Computed values

r2SCAN on HSE06 geometries predicts that C on O's site next to Ti on Hf's site in monoclinic HfO2 (P21/c) (charge +1, spin 1/2, on the O site with 3 Hf at a mean 2.08 Å, about C1 symmetry, nucleus: Hf with 7 O at 2.02 to 2.34 Å, 3.12 Å from the atom with the most spin) (remark: this charge is never the stable one) has a Voronoi atomic spin population ρ of 0.016 electrons. HSE06 hybrid DFT predicts that a substitutional Pt impurity in α-germanium (at the measured lattice, charge -1, spin 1/2, about Cs symmetry, nucleus: Pt with 4 Ge at 2.37 to 2.39 Å, part of the defect and with the most spin) (remark: sensitive to the k-mesh) has a Voronoi atomic spin population ρ of 0.248 electrons, a p contribution to the site's PAW-sphere spin magnetisation of 0.020 electrons and a d-orbital spin population in the atom's PAW sphere of 0.115 electrons.